Simulation summary

4H-SiC(000-1), with one H on each top C atom, after adsorbing 4.1 HCl per nm², 0.98 nm² cell by r²SCAN+rVV10 (remark: a rebuilt layer, which a real surface needn't reach; from a provisional projection; on the hexagonally stacked one of this polytype's two terraces) -> mean ICOHP of the intact back bonds to C before the modification (lifted surface Si bonded to 3 Cl of the added atoms) -7.27 eV, mean ICOHP of the intact back bonds to C after the modification (lifted surface Si bonded to 3 Cl of the added atoms) -7.29 eV